Computed values

formula	space group	system	functional	remark	result
PuKBr4	C2/m	-	r²SCAN+rVV10	-	site moments (Pu) 4.80 μB
Ba2TmNbO6	Fm-3m	Tm on Ba's site	r²SCAN with HSE06 band edges	further charges may be stable	unpaired electrons outside 4f shells (charge +1) 0.00; unpaired electrons outside 4f shells (charge 0) 1
Fe3O4	Imma	(011) surface, ending in half a plane of Fe over Fe and 4 O	r2SCAN meta-GGA	-	moment within spheres of topmost atoms (Fe) 3.11 μB
zinc-blende GaAs	F-43m	Ga on As's site next to Sn on Ga's site	HSE06 hybrid DFT	Ga_As–Sn_Ga(0) can rearrange into a lower defect; Ga_As–Sn_Ga(-1) can rearrange into a lower defect	transition level above valence band (0/-1) 0.39 eV; transition level below conduction band (0/-1) 0.96 eV
Mg3Se2S	Cc	Tm on Mg's site, site 4a at 0 0.08 0, in the growth that favours it most	r²SCAN+rVV10 with HSE06 band edges	further charges may be stable	formation energy with Fermi level at valence band top (charge +1) -1.78 eV; formation energy with Fermi level at valence band top (charge 0) 1.50 eV; formation energy with Fermi level at valence band top (charge -1) 5.76 eV
baddeleyite-type hafnia	-	Ba_Hf-Al_Hf complex	r2SCAN meta-GGA	the host may rearrange around Al_Hf–Ba_Hf(0); the host may rearrange around Al_Hf–Ba_Hf(-1)	transition level above valence band (0/-1) 0.26 eV
La2GeI2	R-3m	H_i center	HSE06 hybrid DFT	further charges may be stable	transition level above valence band (+1/-1) 0.63 eV; transition level below conduction band (+1/-1) 0.07 eV
K3HoP2O8	P21/m	(001)-oriented surface, O termination above K	r2SCAN meta-GGA	-	tensile surface stress averaged over directions 1.5 N/m